DFT results

atomic F on the ferromagnetic Co(0001) surface, the most weakly bound atom of an adsorbed layer of 10.5 F atoms/nm² (5 per cell), with the others left on the surface, most stable site
functional: rev-vdW-DF2
remark: metastable, as a structure with another adatom moved lies lower
height of F relative to the top atomic plane of the clean surface: 1.51 Å
distance from the fluorine atom to its nearest cobalt neighbor: 1.99 Å
minimum separation between this F and the remaining F adatoms: 2.60 Å
net Bader charge of F: -0.62 e
change in the total magnetic moment of the slab: 2.1 μ_B

transition state for F diffusion into Sc-terminated ScSi(010), axes c < a < b, 1.7 F atoms/nm², between its most stable site up to 2.15 Å deep and that 2.15 to 4.3 Å deep
functional: rev-vdW-DF2
height of F relative to the top atomic plane of the clean surface: -2.52 Å
distance from the fluorine atom to its nearest silicon neighbor: 1.98 Å
distance from the fluorine atom to its nearest scandium neighbor: 2.12 Å
net Bader charge of F: -0.95 e

fluorine atom adsorbed on the (100) surface of rhodium, 1.7 F atoms/nm², most stable site
functional: rev-vdW-DF2
height of F relative to the top atomic plane of the clean surface: 1.62 Å
distance from the fluorine atom to its nearest rhodium neighbor: 2.11 Å
net Bader charge of F: -0.60 e